crystal  space group  method  energy of formation [eV per atom]  experiment
Sn18Pb8NaTe27  Fm-3m, No. 225  r²SCAN  -0.36  -
WRe5Ga6Si6  Pmm2  r²SCAN  -0.28  -
alamosite (lead metasilicate)  -  r2SCAN+rVV10  -2.41  formation enthalpy -273.83 kcal/mol (alamosite)
Re2Ta2CrO15  C2, No. 5  r2SCAN+rVV10  -2.14  -